DFT results

When Pt8SbP2 in C2/m is calculated with DFT (PBEsol), the computed energy gap is 0.00 eV.

We ran SevenNet-0 (machine-learned potential) on CeRhCoSnSi in Imm2, orthorhombic and found that its compression modulus is 92 GPa.

We ran r2SCAN meta-GGA on MoP₂ in Pa3̄, cubic and found that its Poisson's ratio νH in the Hill approximation is 0.463, its polycrystalline longitudinal elastic wave velocity vl is 5.232 km s⁻¹, its polycrystalline transverse sound velocity is 1.379 km s⁻¹ and its θD^el is 178.2 K.

In the lab, FeGe2 (I4/mcm) shows an ordered moment of 1 μB (for Fe, 4.2 K, approximate). When CuAl2-type FeGe₂ is calculated with r2SCAN-L, the density of states within about 0.2 eV of the Fermi energy is 0.412 states/eV per atom, the DOS spin polarization near EF is -7.13 % and the maximum atom-resolved spin moment is 1.388 Bohr magnetons.

We ran DFT (PBEsol) on InGa3PNBi2 in Pmm2 and found that its density of states within about 0.2 eV of the Fermi energy is 0.226 states/eV per atom.

When FeB-type TiSi (+6.75% shear strain between [001] and [010]) is calculated with PET-OMat-S (machine-learned potential), the energy difference ΔE with respect to the unstrained lattice is 17.60 meV/atom and the shear stress σs is 5.602 GPa.

In the lab, unstrained C (diamond, Fd-3m) shows a refractive index of 2.4 (293 K). We ran r2SCAN+rVV10 on rhombohedral graphite (C) in R3̄m, rhombohedral (+2% uniaxial strain along [0001]) and found that its optical reflectance for 589 nm light is 26.94 %, its refractive index at 589 nm is 2.508, its extinction coefficient at 589 nm is 1.194, its refractive index at 193 nm is 0.841 and its extinction coefficient at 193 nm is 0.613.

When AuGaS₂ in I4̄2d, tetragonal is calculated with SCAN, the E_form is -0.44 eV per atom.